First-principles data

dolomite CaMgC2O6 (R-3), +1% uniaxial strain along [0001] by GGA-PBEsol → minimum optical phonon frequency ω_min at the Γ point (imaginary modes negative) 148.5 1/cm, average κL at 300 K 6.788 W m-1 K-1, lattice thermal conductivity perpendicular to the c axis at 300 K 7.204 W m-1 K-1, lattice contribution to the c-axis thermal conductivity at 300 K 5.956 W m-1 K-1, Tr(κL)/3 at 300 K with zero isotopic mass variance 6.829 W m-1 K-1; vs measured: unstrained CaMgC2O6 (dolomite, R-3): thermal conductivity 5.5 W/(m K), thermal conductivity 4.7 W/(m K) (single crystal, in the basal plane, 298 K), thermal conductivity 4.3 W/(m K) (single crystal, along c, 298 K)
BaBiO6Pd (P312) by HSE → E_f -0.92 eV/atom